fcc Co(111)/cubic MgAu(110) interface by r²SCAN+rVV10 -> work of separation 2.77 J/m², shortest distance across 2.52 Å, contact potential 0.91 eV
β-W(100)/hexagonal BN(0001) interface by r²SCAN+rVV10 (remark: this method failed a lab check: work of separation) -> work of separation 0.54 J/m²
Sr₂Y₂O₅/4H-SiC stack by r2SCAN meta-GGA (remark: a learned potential made the glass) -> insulator density 4.574 g/cm³, insulator's optical permittivity 3.481
Tc₃Mo/Al₂O₃ interface by r2SCAN meta-GGA (remark: a learned potential made the glass) -> work function of the parted electrode 4.109 eV, unrelaxed work of separation 2.231 J/m²